Formula	Space group	Case	Theory	Remark	Minimum Ru–N interatomic distance in charge state -1 [Å]	Ruthenium displacement from the lattice site in the -1 charge state [Å]
GaAl7N8	Cm	Ru on Al's site, an ordered alloy, on the 4b site with 4 N neighbours at a mean 1.89 Å	r2SCAN	this charge state isn't settled	2.11	0.21